1. tetragonal AgY8Ge5 [I-4]: r2SCAN mean Bader atomic volume of yttrium 17.3 Å3, mean Bader atomic volume of silver 34.5 Å3, mean Bader atomic volume of germanium 35.1 Å3
2. triclinic Ti11O14 [P-1]: r2SCAN+U mean Bader atomic volume of titanium 8.5 Å3, mean Bader atomic volume of oxygen 12.1 Å3
3. ScNiGa4 [Cmcm]: r2SCAN mean Bader atomic volume of scandium 11.8 Å3, mean Bader atomic volume of nickel 14.5 Å3, mean Bader atomic volume of gallium 17.1 Å3
4. tetragonal YNaF4 [P4/mmm]: r2SCAN mean Bader atomic volume of sodium 8.0 Å3, mean Bader atomic volume of yttrium 11.9 Å3, mean Bader atomic volume of fluorine 14.5 Å3
5. HfZr2NbN [P4/mmm]: r2SCAN mean Bader atomic volume of hafnium 17.6 Å3, mean Bader atomic volume of zirconium 16.4 Å3, mean Bader atomic volume of niobium 27.8 Å3, mean Bader atomic volume of nitrogen 11.9 Å3
6. Ba2Au4InAl3 [P-4m2]: r2SCAN mean Bader atomic volume of barium 25.5 Å3, mean Bader atomic volume of gold 31.8 Å3, mean Bader atomic volume of indium 21.6 Å3, mean Bader atomic volume of aluminum 11.9 Å3
7. Ti2Ta3Ge3 [P63/mcm]: r2SCAN mean Bader atomic volume of titanium 10.2 Å3, mean Bader atomic volume of tantalum 16.8 Å3, mean Bader atomic volume of germanium 19.2 Å3
8. trigonal Al2Ta3TiC2 [P3m1]: r2SCAN mean Bader atomic volume of titanium 10.0 Å3, mean Bader atomic volume of tantalum 15.0 Å3, mean Bader atomic volume of aluminum 17.8 Å3, mean Bader atomic volume of carbon 11.3 Å3
9. orthorhombic AuIrTa [Imm2]: r2SCAN mean Bader atomic volume of tantalum 12.6 Å3, mean Bader atomic volume of iridium 18.2 Å3, mean Bader atomic volume of gold 17.8 Å3
10. orthorhombic Rh2Sc5 [Ibam]: r2SCAN mean Bader atomic volume of scandium 13.1 Å3, mean Bader atomic volume of rhodium 37.7 Å3
11. monoclinic Zn2Rb3Cs3O5 [Cm]: r2SCAN mean Bader atomic volume of cesium 35.1 Å3, mean Bader atomic volume of rubidium 26.6 Å3, mean Bader atomic volume of zinc 16.0 Å3, mean Bader atomic volume of oxygen 18.6 Å3
12. GeSbSe [Pnna]: r2SCAN+rVV10 mean Bader atomic volume of germanium 20.0 Å3, mean Bader atomic volume of antimony 33.0 Å3, mean Bader atomic volume of selenium 36.1 Å3